Simulation summary

Calculations on HCl adsorbed on the Al-terminated RuAl(100) surface pre-covered by 5.6 Cl nm⁻² (supercell area of 1.07 nm²) with rev-vdW-DF2 (remark: this method missed its lab check on clean surfaces; an adsorbed state may be short-lived; the search may have missed a lower arrangement of the layer) yield an adsorption energy (negative values indicate binding) of -0.78 eV.

Calculations on AlH(CH₃)₂ adsorbed on the Cl-precovered (6.6 nm⁻²), Al/Co-terminated CoAl(110) surface (supercell area of 0.91 nm²) with RPBE//rev-vdW-DF2 (remark: the same calculation in rev-vdW-DF2 missed its lab check on clean surfaces; an adsorbed state may be short-lived; it may split as it lands) yield an adsorption energy penalty vs. the clean surface (positive = weaker binding) of 0.91 eV.

With PBEsol ΔSCF on r2SCAN+rVV10 geometries, we obtain for a C atom (bonded to 2 O, and to O and Hf of the surface) of intact adsorbed CO2 on bare monoclinic-phase HfO₂ (001) substrate (coverage 0.95 × 10¹⁴ cm⁻²) (remark: not checked against measurements; the surface is metastable, as it has a lower form; less sure, as electrons probably drifted into a level that the hole pulls down) a C 1s core-level shift with respect to C bound to 2 O atoms in gaseous CO₂ of -1.79 eV.

With r2SCAN+rVV10, we obtain for adsorbed SiCl₂ on a bare monoclinic ZrO₂ (1̄11) surface (adsorbed without dissociation, 0.75/nm²) (remark: not checked against measurements) an E_ads (negative for stable adsorption) of -3.07 eV.

With r2SCAN-D4//ωB97X-D3(BJ), we obtain for the entrance-channel complex of the gas-phase WH₂Cl₃ + BH₃ → WH₃Cl₂ + BH₂Cl exchange reaction (calculated as a doublet) (remark: not checked against measurements; a structure keeps a stray imaginary mode; strong spin-orbit coupling is left out) a H − H(separated reactants) at 298 K of -128.1 kJ mol⁻¹.

Calculations on Ti on Y's site in cubic Y2O3 (Ia-3) (on the Y site with 6 O neighbours at a mean 2.28 Å, net spin 1 μB at charge 0 and 2 μB at charge -1) with HISS (remark: a lower electronic state was found; such values missed their lab check) yield a Franck–Condon relaxation energy in charge state 0 after a vertical transition from charge state -1 of 1.42 eV, a Huang–Rhys factor in charge state 0, starting from the geometry of charge state -1 of 24, an effective mode energy in charge state 0, one-dimensional 0/-1 configuration coordinate of 58 meV, a Franck–Condon relaxation energy in charge state -1 after a vertical transition from charge state 0 of 1.32 eV, a Huang–Rhys factor in charge state -1, starting from the geometry of charge state 0 of 25 and an effective mode energy in charge state -1, one-dimensional 0/-1 configuration coordinate of 50 meV.

With r2SCAN+rVV10 on rev-vdW-DF2 geometries, we obtain for an ordered monolayer of the alcohol C18H38O (R-OH → RO* + ½ H2, R = octadecyl) on bare Au(111) (3.92 molecules per nm², 2 per cell) (remark: this kind of calculation missed its lab check; such changes were mostly too negative; without the herringbone reconstruction) a work function difference (coated minus uncoated) of -0.69 eV.

Calculations on the etch step *Al + *NH + HF(g) + HF(g) → *Al-F + *NH-H + HF(g) (HF splitting its H-F bond over Al and NH, with a second HF as the proton's relay) on AlN(10-10), with one NH2 on each top Al and one H on each top N (0.93 nm² cell) with r2SCAN+rVV10 yield a HOMO level of the slab before the etch step (E_vac = 0) of -5.28 eV and a vacuum-aligned LUMO level of the starting slab of -1.14 eV.

Calculations on Pb-doped 4H-SiC (P6₃mc, 1.3×10²¹ cm⁻³, 2.78% of C sites substituted) (neutral dopant in a periodic supercell, hexagonal site with 4 Si neighbors, undoped r2SCAN lattice parameters, 3m site symmetry, without SOC) with LAK on r2SCAN geometries (remark: not checked against measurements; another form is close in energy, and other methods may prefer it) yield a calculated mean Pb p-like gap-state energy above the VB edge of 1.17 eV, a calculated lower edge of the Pb p gap level relative to the VBM of 0.62 eV, a calculated upper edge of the Pb p gap level relative to the VBM of 1.85 eV, an occupancy of the Pb p level in the band gap of 100 % and a percentage of the Pb p defect level within the gap projected onto Pb of 33 %.

With r2SCAN molecular dynamics, we obtain for the recoil ejection of WH from the surface of (110) surface of tungsten, initially bare, with 1.2 hydrogen atoms added per square nanometer (WH incl. shared ligands, outward surface-normal recoil of 10.74 eV (one trajectory), 10 W-W and 2 H-W surface bonds, W 1.10 Å below the top atom, 0.85 nm² cell, 0 K, fragment: kicked atoms plus attached ligands, detached ones removed) a fragment rise at 16.19 fs of 0.53 Å, a fragment rise at 33.79 fs of 1.06 Å, a fragment rise at 51.39 fs of 1.53 Å, a fragment rise at 73.39 fs of 2.04 Å, a fragment rise at 99.39 fs of 2.53 Å and a fragment rise at 131.92 fs of 3.01 Å.

With binary-encounter-Bethe (BEB) theory on Hartree-Fock orbitals with an ωB97M-V threshold, we obtain for gaseous Fe(iPr-amd)2 (name: bis(N,N'-diisopropylacetamidinato)iron) (remark: not checked against measurements) a peak electron-impact total ionization cross section (TICS) of 51.2 Å² and an electron energy E_max at peak ionization cross section of 79 eV.

With HSE06 ΔSCF on r2SCAN geometries, we obtain for a metal with a share of the trapped electrons at interstitial H (charge -1; with two electrons trapped on metals) in amorphous ternary oxide containing indium and gallium in a mole ratio of 2 to 1 (remark: not checked against measurements; a learned potential made the glass; most sites may ionize in a larger cell; some sites aren't minima in HSE06; most sites include a lasting rearrangement of the glass; most sites are probably less stable than at charge +1) a 1σ scatter in ΔE_B(Ga 2p) over 10 sites where the atom is Ga of 0.23 eV.